Compound & Space group & System & Method & Remark & Result & measured \\
\hline
TiNb3Zn & P4mm & - & DFT (r2SCAN) & - & maximum atomic magnetic moment μ_max 0.57 Bohr magnetons; J_s 0.00 T; absolute value of the spin polarization at E_F 0.00 %; energy of the lowest non-ferromagnetic order relative to the ferromagnetic state -10.9 meV per magnetic atom & - \\
BIT & I4̄3d & - & DFT (r2SCAN) & - & bulk modulus 43 GPa & - \\
ordered Mg₀.₈₇₅Zn₀.₁₂₅O & P4/mmm & temperature: 300 & Boltzmann equation in r2SCAN & - & average κ_L (r2SCAN, 300 K) 24.4 W/m-K; lowest directional κ_L at 300 K (r2SCAN, phonon BTE) 19.15 W/m-K; lattice thermal conductivity anisotropy ratio κ_max/κ_min at 300 K (BTE, r2SCAN) 1.41; average frequency-normalised phonon linewidth at 300 K (Boltzmann transport, r2SCAN) 1.11 % & - \\
Sr₆ZrO₈ & Fm3̄m & - & DFT (r2SCAN) & - & V/N 17.4 Å3/atom & - \\
CaSc₃O₂N₂ & Cmmm & - & DFT (r2SCAN) & - & V/N 11.7 Å3/atom & - \\
orthorhombic scandium tungstate & - & - & DFT (r2SCAN) & - & crystal density 4.43 g/cm^3; E_hull (compound itself excluded from the hull) -8 meV/atom; cohesive energy 6.68 eV/atom & density = 4440 kg/m³ \\
In₄Bi₃ & I4̄3d & - & r2SCAN+rVV10 & - & V/N 29.1 Å3/atom & - \\
Hf₂CI₂ & P3̄m1 & - & r2SCAN+D4 & - & net magnetic moment μ 0.00 μB/atom & - \\
PaTcGe & P6̄2m & - & DFT (r2SCAN) & - & square root of the Fermi-surface average of v_F² 2.54 10⁵ m/s & - \\
PaFeSb & F4̄3m & - & DFT (r2SCAN) & - & crystal density 10.63 g/cm^3; E_hull (compound itself excluded from the hull) 91 meV/atom; cohesive energy 4.85 eV/atom & - \\
Li₁₂Ca₂La₂Te₃ & R3̄m & - & DFT (r2SCAN) & - & median-to-maximum ratio of the plasma frequencies along the three principal axes 1; solar absorptance of a flat surface 42 %; T_vis (daylight, 10 nm thick film) 75 %; plasmonic FOM (−Re ε/Im ε) at 800 nm 2.37; reflectance R at λ = 800 nm 78 %; polarised reflectance contrast ΔR at 800 nm 5 points & - \\
fergusonite samarium orthoniobate & - & - & r2SCAN, quasi-harmonic to first order & - & r²SCAN orientation-averaged coefficient of linear thermal expansion at 300 K 12.2 10⁻⁶/K; mode-averaged Grüneisen parameter at 300 K calculated with the r²SCAN functional 1.89; r2SCAN thermal pressure coefficient at 300 K 4.62 MPa/K; axial thermal expansivity along a at T = 300 K from r²SCAN 27.3 10⁻⁶/K; coefficient of thermal expansion α_b in the b direction at 300 K calculated with r2SCAN 15.6 10⁻⁶/K; c-axis CTE at 300 K (r2SCAN) -10.6 10⁻⁶/K & - \\
lanthanum hexaboride & Pm3̄m & - & DFT (r2SCAN) & - & formation energy -0.63 eV/atom & formation enthalpy = -400.4 kJ/mol (298 K, solution calorimetry in Pt) \\
Ca2V2O7 & P-1 & - & DFT (r2SCAN) & with a line 93% as strong at 339 cm⁻¹ & frequency of the most intense Raman mode in the 120–400 cm⁻¹ range 384 cm⁻¹ & - \\
Hf₄CN₃ & Pmmm & - & DFT-PBEsol & - & net magnetic moment μ 0.00 μB/atom & - \\
Sc₃InO₆ & Ibca & - & DFT (r2SCAN) & - & bulk modulus 178 GPa & - \\
Cs₄Ru(CN)₆ & C2/m & - & r2SCAN+rVV10 & - & V/N 24.4 Å3/atom & - \\
La₂ZnO₂ & I4/mmm & - & DFT (r2SCAN) & - & net magnetic moment μ 0.00 μB/atom & - \\
Co3(C2O4)(SeO3)2 & C2/m & - & r2SCAN+U & - & modulus of elasticity in shear 29 GPa; Young's modulus 76 GPa & - \\
Ba₃Ta₂Nb₄Si₄O₂₆ & Cm & - & DFT (r2SCAN) & - & crystal density 5.05 g/cm^3; E_hull (compound itself excluded from the hull) -2 meV/atom; cohesive energy 6.75 eV/atom & - \\
SrCu₂Ga₈ (103) & I4/mmm & - & DFT (r2SCAN) & - & workfunction 3.55 eV & - \\
CsInSb₄ & I4̄m2 & - & DFT (r2SCAN) & - & computed bandgap 0.00 eV & - \\
La₂AcPo₃ & P3̄m1 & - & DFT (r2SCAN) & - & bulk modulus 50 GPa & - \\
CdSbP & P4122 & temperature: 600, bands: hse06, carriers: electrons, doping: 19 & perturbation theory (r2SCAN) & - & high-frequency dielectric constant ε_∞ used in the AMSET calculation 13.4 & - \\
SrYTi₂O₆ & Pc & - & r2SCAN+U & - & modulus of elasticity in shear 86 GPa; Young's modulus 222 GPa & - \\
Rb4NaLu3Ta2O12 & P21212 & gap: HSE06, wavelength: 589, thickness: 500 & r2SCAN with independent particles and HSE06's gap & - & polarization anisotropy of the absorption onset 0.10 eV; α at λ = 589 nm 0.00 per μm; theoretical maximum solar cell efficiency for a film 500 nm thick 0.0 %; ε_∞ (IPA) 3.28; ν_d 40.7 & - \\
ZnAlAsSe & Pmm2 & - & HSE06 with spin-orbit coupling where it matters, at 300 K & - & valence-band DOS effective mass m_d* from HSE06 0.79 m₀ & - \\
YZnAl & P6₃/mmc & - & DFT (r2SCAN) & - & net magnetic moment μ 0.00 μB/atom & - \\
CdSnGeP₂Cl₂ & P3m1 & - & r2SCANh & - & net magnetic moment μ 0.00 μB/atom & - \\
CsAu₃Ga₄ & P4/mmm & - & r2SCAN+rVV10 & - & max. eigenvalue of the ω_p tensor 6.23 eV; range of the plasma energy ħω_p over all directions (highest minus lowest) 4.24 eV & - \\
CsLiBe₂I₃Br₃ & P1 & - & r2SCAN+rVV10 & - & V/N 31.8 Å3/atom & - \\
Zr3B4Se & P-6m2 & - & a learned potential, harmonic, on a structure that the potential relaxed and DFT didn't & - & MLIP-predicted lowest ω_opt(Γ) (< 0 if imaginary) 156 cm⁻¹; ML-potential frequency of the top Gamma-point phonon excluding the LO shift 700 cm⁻¹; lowest phonon frequency at cell-doubling wavevectors from a machine-learning potential (negative if imaginary) 83 cm⁻¹; frequency of the most unstable phonon mode with a machine-learned interatomic potential (negative, or 0 if all modes are stable) 0 cm⁻¹; MLIP maximum phonon frequency 718 cm⁻¹; average phonon frequency from a machine-learning interatomic potential 396 cm⁻¹ & - \\